DFT results

hexagonal La2O3, O–Hf defect pair (O_i–Hf_La), lowest formation energy configuration for each q by HSEsol (remark: the supercell may bias an open shell's anisotropy; not checked against measurements) => algebraically smallest eigenvalue of P_ij, the elastic dipole tensor, in the +2 charge state with E_F at the valence-band edge (positive if the crystal expands) -1.2 eV, middle eigenvalue of the elastic dipole tensor, charge state +2, E_F at the valence band maximum (positive for lattice expansion) 4.0 eV, maximum principal elastic dipole, charge +2, E_F − E_VBM = 0 (positive for expansion) 10.5 eV
a shorted capacitor of wurtzite AlN (0001) between Ag(001) electrodes, 8 cation planes thick, fcc Ag strained to fit the film, abrupt single-domain model by RPBE on r²SCAN+rVV10 geometries (remark: not checked against measurements; the electrode is strained by up to 7.0%; an electrode reconstructed) => normal component of the electric field within the film (negative if directed against the polarisation) -8.0 MV/cm
In-Ga-Zn oxide (amorphous, 2:3:1 metal atomic ratio), O atom (neighbours Ga at 1.76 Å (which has 3 O), In at 2.06 Å (6 O), Zn at 2.17 Å (5 O); 3.11 Å from the defect) at an O vacancy (charge +2; the missing O was bonded to 2 In and 2 Ga; nearest metals Ga at 2.4 Å, In at 2.5 Å, Ga at 2.6 Å, In at 2.9 Å and In at 3.6 Å) by HSE06 ΔSCF on r²SCAN geometries (remark: not checked against measurements; a learned potential made the glass; without the cell's charged background, about 0.2 eV higher per unit of positive charge) => O 1s core-level binding energy shift relative to the O average in the defect-free film 0.13 eV
Si [Fd-3m], Pd_i at the core of the undissociated 60° dislocation, Burgers vector 1/2⟨110⟩, line along ⟨110⟩, glide plane (111), core structure: glide set, with a 5/7 ring and its core atoms paired along the line, one defect per 15.4 Å of line by r²SCAN => nearest-neighbor distance of Pd at the dislocation core, charge state 0 2.33 Å, q_Löwdin(Pd) at the dislocation core, defect charge q = 0 0.33 e, separation between the most favourable binding site and the centre of the dislocation core in charge state 0 1.7 Å, excess Voronoi volume, in the undecorated dislocation core, of the lowest-energy site for defect charge 0 3.6 %
titanium interstitial in hydrogenated SiCN glass, 21 at.% hydrogen, total charge 0, sample mean over the set of cells by PBEsol on r²SCAN geometries (remark: not checked against measurements; the glass is a bond-switching model; a saddle is unconfirmed; the guest binds to a flaw of the glass in some cells; a lower path may be missing) => migration energy barrier to a distance of 10 Å, referenced to the lowest site 3.73 eV
oxygen interstitial (O_i) in the vicinity of the SiO2–4H-SiC(11-20) interface, 0.6 Å from interface 1 in a-SiO2, bonded to 2 Si for q = +2 and to 2 Si for q = -2 by r²SCAN (remark: one site in one model; a metastable level in HSE06; its rebonding leaves an atom further out short of a bond; not converged with the cell's size; its depth differs with its charge; the same calculation in HSE06 missed its lab check) => -1/-2 trap level above the valence band edge of 4H-SiC 1.67 eV
GaSb (F-43m) at a substitutional Cd doping level of 2.7×10²⁰ cm⁻³ (Ga-site dopant fraction x = 1.56%), host at its undoped r2SCAN+rVV10 lattice constants, with regularly spaced neutral dopants by r²SCAN (remark: the same calculation in HSE06 missed its lab check) => relative spin-orbit correction to the hole conductivity mass (host bands held rigid, equal hole density) 24 %
gas-phase reaction Rh(Me-amd)(CO)2 → Rh(CO)2 + Me-amd, Me-amd: N,N'-dimethylacetamidinato by a collision-limit estimate on ωB97M-V//PBE0-D3(BJ) (remark: not checked against measurements; unsure, as CCSD(T) disagrees) => log₁₀ of the upper-bound high-pressure-limit rate coefficient in s⁻¹ at 400 °C -8.0